Calculated properties

Compound & Symmetry & Case & Theory & Remark & Result & experimental value \\
\hline
YSc2N3 & Immm & - & GGA-PBE & doubtful & lowest ω_opt(Γ) (< 0 if imaginary) 109.4 1/cm & - \\
MoWO6 & P4mm & H substituting for O (next to 1 W), 8.33% H & GGA-PBE & - & calculated widest band gap in the vicinity of the Fermi level 0.428 eV; calculated ε(lowest unoccupied) − ε(highest occupied) 0.000 eV & - \\
wurtzite ZnSe(10-10) surface & - & 13.8 Å film & GGA-PBEsol & - & calculated bandgap 1.60 eV & bulk ZnSe (wurtzite, P63mc): band gap 2.8 eV (300 K, direct) \\
W2Mo2S5Se3 & Cm, No. 8 & 2D slab, 2 layers & optB88-vdW & doubtful & VBM depth below vacuum 4.75 eV & - \\
TiMoC(11-20) surface & P3m1, No. 156 & 4.5 Å film & GGA-PBE & doubtful: it includes the strain energy of another functional's geometry & surface energy σ 3.10 J/m2 & - \\
CoNi3Si8 & Cmmm, No. 65 & neutral Ni vacancy (V_Ni) (site 1 of 2), 24-atom cell, from the pure elements & DFT-LDA & doubtful: it includes the strain energy of another functional's geometry & energy of formation 2.90 eV & - \\
Sb2AsClBr2 & Pmn2_1, No. 31 & 2D slab, 2 layers & PBE+D3(BJ) & doubtful: the cells may differ in a second way, such as a distortion that only some of them made, so their differences needn't come from the stated change & nearest-neighbor distance averaged over all atoms 2.748 Å; separation of the outermost nuclei along the surface normal 16.76 Å; average spacing between adjacent layers 8.449 Å & - \\
HfZrVTe6 & Cm & sheet, 2 layers & r²SCAN & - & DOS near E_F (about ±0.2 eV) 0.358 states/eV per atom; DOS spin polarization near E_F 48.59 %; highest spin magnetic moment among all atomic sites 1.817 μB & - \\
Ga2AlIn3P4As2 & Cm, No. 8 & - & r²SCAN & - & conduction-band effective mass 0.10 m₀ & - \\
LaYTe6 & Amm2, No. 38 & 2D slab, 1 layer & PBE+D3(BJ) & - & nearest-neighbor distance averaged over all atoms 3.134 Å; separation of the outermost nuclei along the surface normal 9.261 Å; a-axis lattice constant 4.340 Å & - \\
Tl3Cl2I & P-6m2 & (11-20) surface, 6.9 Å film & MACE-MPA-0 (machine-learned potential) & - & surface energy σ 0.13 J/m2 & - \\
Al5NbC6 & C2/m, No. 12 & - & GGA-PBE & - & atomic volume 10.0 A^3/atom & - \\